Calculated properties

Q: What does MACE-MPA-0 (machine-learned potential) give for LaHgO6I (P312)?
A: The C44 is 34.26 GPa, the Poisson's ratio from the Hill-averaged bulk and shear moduli is 0.377, the longitudinal sound speed in the polycrystalline material is 4.384 km s⁻¹, the transverse sound velocity v_t of the polycrystalline aggregate is 1.946 km s⁻¹ and the Debye temperature from elastic constants is 263.2 K.

Q: What does PET-OMat-S (machine-learned potential) give for As1 S3 Sc1 (No. 161)?
A: The C44 is 19.38 GPa, the Poisson's ratio from the Hill-averaged bulk and shear moduli is 0.193, the longitudinal sound speed in the polycrystalline material is 3.871 km s⁻¹, the transverse sound velocity v_t of the polycrystalline aggregate is 2.387 km s⁻¹ and the Debye temperature from elastic constants is 271.9 K.